Formula & Space group & Case & Functional & Result \\
\hline
PdSb2 & C2/c & -3.6% biaxial strain in the (001) plane & DFT-PBEsol & strain energy 22.24 meV atom⁻¹; mean in-plane stress (negative in compression) -3.823 GPa \\
MgZn2O3 & P3m1 & +1.5% biaxial strain in the (0001) plane & PET-MAD-S 1.6 (machine-learned potential) & strain energy 4.303 meV atom⁻¹; mean in-plane stress (negative in compression) 3.838 GPa \\
Ta2O5 & Cmmm & -2% uniaxial strain along [010] & DFT-PBE & strain energy 4.892 meV atom⁻¹; uniaxial stress (+ tensile, − compressive) -5.415 GPa \\
HfCoNiSi2 & I-4m2 & -0.8% biaxial strain in the (001) plane & PET-MAD-S 1.6 (machine-learned potential) & strain energy 1.427 meV atom⁻¹; mean in-plane stress (negative in compression) -2.180 GPa \\
LaYLu2O6 & Pm & -1% uniaxial strain along [100] & PET-OMAD-S (machine-learned potential) & strain energy 0.721 meV atom⁻¹; uniaxial stress (+ tensile, − compressive) -1.666 GPa \\
ordered In$_{0.5}$Al$_{0.5}$P & P-4m2 & -1% [001] uniaxial strain & PBEsol+D3(BJ) & strain energy 0.452 meV atom⁻¹; uniaxial stress (+ tensile, − compressive) -0.630 GPa \\
germanium phosphide & - & two-dimensional crystal, under an in-plane biaxial strain of +2.25% & DFT (LDA) & strain energy 9.663 meV atom⁻¹; average in-plane stress σ$_{2D}$ (+ tensile, − compressive) 2.117 N/m \\
intermetallic Mn$_3$Co$_4$ & R-3m & (0001) in-plane biaxial strain of -2% & PET-OMat-S (machine-learned potential) & strain energy 16.53 meV atom⁻¹; mean in-plane stress (negative in compression) -14.45 GPa \\